* MgAu₂(SO₄)₄ (Fdd2): r2SCAN meta-GGA electron DOS mass mde 17 m_e, conduction-band effective DOS at 300 K 1.8e+21 per cm³, energy offset of the second conduction band from the first 0.00 eV, hole effective mass 12 m_e, density-of-states mass md* for holes 7.8 m_e, effective density of states for holes at T = 300 K 5.5e+20 per cm³
* β-trilithium tantalate: r2SCAN meta-GGA electron effective mass at 26° from the a axis 1.8 m_e, electron effective mass along a direction 26° from the reciprocal axis c* 2.4 m_e, electron mass parallel to the b-axis 3.8 m_e
* Ti₅As₂S (Pbam): r2SCAN meta-GGA ρλ along the worst axis 27.7 ×10⁻¹⁶ Ω m²
* YSc₂Sb (Cmcm): r2SCAN+rVV10 largest magnetic moment from the spin density integrated over an atomic sphere 0.37 Bohr magnetons
* C₁₁H₁₃N₅O₄S (P1̄): HSE06 hybrid DFT computed Eg (direct) 4.00 eV, computed band gap with SOC 3.96 eV
* Cu₃VSeS₃ (R3m): r2SCAN meta-GGA S NQCC (absolute value) 3.95 MHz, highest S NQR frequency 1.97 MHz
* Zr₂WMn₃ (R3̄m): r2SCAN meta-GGA first-neighbor distance r(W–Mn) 2.52 Å, first-neighbor distance r(Zr–Mn) 2.95 Å
* MgPtAu₂ (P4/mmm): r2SCAN meta-GGA cell volume per atom 16.4 A^3/atom
* Sr₂ScPt₃As₄ (P4̄m2): r2SCAN meta-GGA elastic modulus c11 149 GPa, elastic modulus c12 67.3 GPa, elastic modulus c13 74.7 GPa, elastic modulus c33 141 GPa, elastic modulus c44 35.0 GPa, elastic modulus c66 30.2 GPa
* BaMg₂OsH₈ (P4₂/mmc): r2SCAN meta-GGA electron DOS mass mde 0.77 m_e, conduction-band effective DOS at 300 K 1.7e+19 per cm³, energy offset of the second conduction band from the first 0.25 eV, hole effective mass 3.3 m_e, density-of-states mass md* for holes 5.3 m_e, effective density of states for holes at T = 300 K 3.1e+20 per cm³
* Fe₃AuN (Pm3̄m): r2SCAN meta-GGA mean Bader effective charge QB of Fe 0.84 e, mean Bader effective charge QB of Au -0.96 e, mean Bader effective charge QB of N -1.55 e
* PdPtB (Pmn2₁): r2SCAN meta-GGA elastic modulus c44 109 GPa, elastic modulus c55 46.9 GPa, elastic modulus c66 55.8 GPa
* pentlandite-type Co₉Se₈: r2SCAN meta-GGA 3d-projected local density of states at the Fermi level per eV per cobalt atom 0.73, 4p-projected local density of states at the Fermi level per eV per selenium atom 0.22
* BaMg₂PtGe (I4mm): r2SCAN meta-GGA computed band gap with SOC 0.00 eV
* Y₈S₇ (Fm3̄m): r2SCAN meta-GGA rigidity modulus 45.6 GPa, elastic modulus (E) 117 GPa, Poisson's ratio 0.28, mass per unit volume 4.66 g/cm^3, K 90.5 GPa, universal anisotropy index A^U 1.6
* WMo₆Cr (P4/mmm): r2SCAN meta-GGA CIE L* 82, CIELAB a* -2, b* (CIELAB color) 1, chroma C* 2